With DFT (r2SCAN), we obtain for a Zn atom (bonded to 4 O; 3.59 Å from the defect) at an O vacancy (charge 0; the missing O was bonded to 4 Zn; nearest metals Zn at 1.5 Å, Zn at 1.7 Å, Zn at 2.4 Å, Zn at 2.9 Å and Zn at 3.0 Å) in amorphous gallium zinc oxide with an atomic Ga:Zn ratio of 1:5 (remark: such values missed their lab check; a learned potential made the glass; includes a lasting rearrangement of the glass) a quadrupole coupling C_Q of ⁶⁷Zn of -13.3 MHz and a field-gradient asymmetry η of 0.52. Calculations on the elementary step CH₃CH(CH₃)OH* → CH₃CH(CH₃)O* + H* on C₆H₆-covered Mo(110) with 1.7 preadsorbed C₆H₆ per nm² (surface cell area 1.75 nm²) with harmonic transition-state theory on rev-vdW-DF2 (remark: this method missed its lab check on clean surfaces' barriers; any barrier to entering the layer is left out; may be too fast, as any rise to the separated fragments isn't counted) yield a log10 of the reaction probability per collision from the gas (300 °C, if the layer doesn't block it) of 0.0. With DD-PBE0 on HSE06 geometries, we obtain for Al on Si's site next to a vacancy of O in ZrSiO4 [I41/amd] (charge +2, spin 1/2, about C1 symmetry, nucleus: Zr with 8 O at 2.13 to 2.32 Å, 4.73 Å from the atom with the most spin) (remark: the isotropic part is numerically unsure by about 3 MHz; the isotropic part lacks core polarization) an isotropic ⁹¹Zr hyperfine coupling a of -0.62 MHz. With TASK, we obtain for an interstitial O defect in the near-interface region of an amorphous Al₂O₃/bixbyite In₂O₃(001) stack (0.0 Å into the amorphous Al2O3 from interface 2, bonded to 2 Al + 1 O at charge +2, bonded to 4 In at charge -2) (remark: one site in one model; shallow levels aren't counted; the defect moves or rebonds away from this site) a stable charge with the Fermi level at the VBM of bixbyite In2O3 of 2 e and a stable charge with the Fermi level at the CBM of bixbyite In2O3 of -2 e. With LDA on r2SCAN+rVV10 geometries, we obtain for La in place of Zr paired with a vacancy of O at the 180° domain wall on (100) in polar orthorhombic (Pca21) ZrO2 (with the tetragonal pattern reversed and the polar layers in register, charge +1, defect at (0, 0, 0) and (-0.25, -0.25, 0.25) of the non-polar parent's cell, 3-fold O site, one defect per 51 Å² of wall) (remark: not checked against measurements; uncorrected for its images' field, which can attract the wall) a size of its energy difference between the two domains of 0.005 eV. Calculations on a Sb(B) center in cubic boron arsenide (minimum-energy configuration at every charge state) with DFT (r2SCAN) (remark: not checked against measurements) yield a relaxation volume (charge 0) of 25.5 Å³, a slope of the formation energy with tensile biaxial strain in the (001) plane (charge 0) of -344 meV/%, a slope of the formation energy with tensile strain under uniaxial stress along [110] (charge 0, minimum over orientations) of -198 meV/% and a slope of the formation energy with tensile strain under uniaxial stress along [110] (charge 0, maximum over orientations) of -141 meV/%. Calculations on the breaking of the Si-C bond in a cluster model of SiC or SiCO, Si(OH)₃-CH₂Si(OH)₃, by H2O in the aqueous phase (3 additional explicit water molecules, pure water, associative mechanism) with ωB97M-V/SMD//B3LYP-D4 (remark: this method missed its lab check; in ωB97M-V/SMD it lies below a neighboring minimum, so is no barrier from that side) yield a Gibbs energy of the first transition state relative to the separated reactants (Si-O forms and 2 H transfers, 25 °C) of 98.3 kJ/mol. With r2SCAN+rVV10, we obtain for a shorted capacitor of wurtzite AlN (0001) between Ti-ended TiN(111) electrodes (8 cation planes thick, rock-salt TiN strained to fit the film, abrupt single-domain model, with 1/3 N added for each outermost cation at its top interface, polarized toward the top interface) (remark: not checked against measurements; includes any change in the interface's reconstruction) an energy change from the stoichiometric interface (relative to N2 at 0 K, uncorrected) of -2.19 eV per N added.